Computed values

At the r2SCAN meta-GGA level, LaTa2O5N (space group No. 1) shows a convex hull distance ΔE_hull of 37 meV atom⁻¹, a crystal binding energy relative to isolated atoms of 7.35 eV atom⁻¹, a mass density of 8.37 g/cc and a formation energy with SOC of -3.034 eV atom⁻¹.